| Crystal | Symmetry | Theory | Remark | Result |
|---|---|---|---|---|
| Ag6 La1 Y5 | Cmmm, #65 | DFT (r2SCAN) | - | ε2^inter(0.5 eV) 61; ε2^inter(0.75 eV) 50; ε2^inter(1 eV) 27; ε2^inter(1.25 eV) 12; ε2^inter(1.5 eV) 8.2; ε2^inter(2 eV) 7.2 |
| Rb2TeSe2 | Imm2 | r²SCAN+rVV10 | - | Vzz at the Se nucleus -27.6 ×10²¹ V/m²; EFG asymmetry (Se) 0.42 |
| Pd3 Rh1 Te6 | R3, #146 | DFT (r2SCAN) | metallic, and in good metals electrons carry most of the heat | bulk-to-shear modulus ratio 4.47; longitudinal acoustic velocity 3.68 km s⁻¹; vt 1.53 km s⁻¹; Debye-averaged speed of sound 1.73 km s⁻¹; Debye temp. 177 K; minimum lattice thermal conductivity κ_min 0.44 W/m-K |
| Rb₂Co[B₆O₇(OH)₆]₂·4H₂O | P1̄, #2 | r²SCAN+U | - | cobalt site moment 2.65 μB |
| V11CrB8 | P2/m | DFT (r2SCAN) | - | ρλ figure of merit along the worst transport axis 26.1 ×10⁻¹⁶ Ω m² |
| Cl6 Ga4 H1 | Pmn2₁, #31 | r²SCAN+rVV10 shifted to the HSE06 gap | - | refractive index at 589 nm for light polarized along a 2.03; index of refraction for b-polarized light (589 nm) 2.03; refractive index at 589 nm for light polarized along c 2.07 |
| ScPt6Sn | P4/mmm | DFT (r2SCAN) | - | average volume per atom 16.0 Å3/atom |
| La1 Ni1 Pd1 Sb1 Sn1 | P4/nmm, #129 | DFT (r2SCAN) | - | Fermi-level density of states 0.40 per eV per atom |
| CsTlBr₄ (cesium tetrabromothallate(III)) | P2₁2₁2₁, #19 | r²SCAN+rVV10 | - | electron effective mass along b 0.62 m₀; electron effective mass me* along the a direction 0.84 m₀; electron effective mass along c 0.99 m₀ |
| C3 Sc4 | I4̄3d, #220 | GW (G0W0 from r²SCAN) | - | calculated band-gap energy 1.04 eV |
| Fe2 Ga5 Y4 | P2/m, #10 | DFT (r2SCAN) | - | average atomic basin volume of yttrium from Bader analysis 17.0 Å3; average atomic basin volume of iron from Bader analysis 19.8 Å3; average atomic basin volume of gallium from Bader analysis 25.1 Å3 |
| Ca1 Cs1 I6 Sb1 | P312, #149 | r²SCAN+rVV10 | - | formation energy -1.15 eV atom⁻¹ |
| Cd2 Cl9 Cs3 Pu1 | P3̄m1, #164 | r²SCAN+rVV10 | - | magnetization M 0.00 μB per atom |
| Np1 O5 P1 | Pnma, #62 | DFT (r2SCAN) | - | modulus of the Np atomic spin moment with SO coupling 1.67 μB |
| Ca6Ni5O15 | P21 | r²SCAN+U | - | largest on-site spin moment (sphere-integrated) 0.93 μB; mean spin-splitting energy over the uppermost 1 eV of the occupied bands 0.005 eV; splitting between spin-up and spin-down bands averaged over the bottom 1 eV of empty states 0.005 eV; energy by which the best altermagnetic configuration is favored over the best non-altermagnetic one -0.1 meV per magnetic atom |
| B4 Fe1 Sm1 | Pbam, #55 | DFT (r2SCAN) | - | mean net atomic charge of Sm from Bader analysis 1.63 e; mean net atomic charge of Fe from Bader analysis 0.49 e; mean net atomic charge of B from Bader analysis -0.53 e |